{"formula": "monoclinic SrGa2O4", "sg": "P2_1/c, no. 14", "case": "Sr-site Li (Li(Sr)), atomic position 4e: 0.22, 0.61, 0.23", "xc": "HSE06", "transition level ε(+1/0) measured from the VBM [eV]": 0.38, "transition level ε(+1/0) measured down from the CBM [eV]": 4.19, "transition level ε(0/-1) measured from the VBM [eV]": 1.09, "transition level ε(0/-1) measured down from the CBM [eV]": 3.48}
{"formula": "BaAsSe3", "sg": "P21/c", "case": "I on Se's site, site 4e at 0.36 0.5 0.27", "xc": "HSE06", "transition level ε(+1/0) measured from the VBM [eV]": 1.37, "transition level ε(+1/0) measured down from the CBM [eV]": 1.05, "transition level ε(0/-1) measured from the VBM [eV]": 1.41, "transition level ε(0/-1) measured down from the CBM [eV]": 1.01}
{"formula": "MgB12C2", "sg": "Imma", "case": "Al on C's site", "xc": "HSE06", "transition level ε(+3/+2) measured from the VBM [eV]": 0.40, "transition level ε(+3/+2) measured down from the CBM [eV]": 2.54, "transition level ε(+2/+1) measured from the VBM [eV]": 0.64, "transition level ε(+2/+1) measured down from the CBM [eV]": 2.30}
{"formula": "Ruddlesden-Popper SrLa2Al2O7", "case": "vacant O site (Va(O)), site multiplicity 2, Wyckoff letter b, coordinates 0, 0, 0.5", "xc": "DD-RSH-CAM", "remark": "further charges may be stable", "transition level ε(+2/+1) measured from the VBM [eV]": 4.49, "transition level ε(+2/+1) measured down from the CBM [eV]": 1.15, "transition level ε(+1/0) measured from the VBM [eV]": 5.05, "transition level ε(+1/0) measured down from the CBM [eV]": 0.58}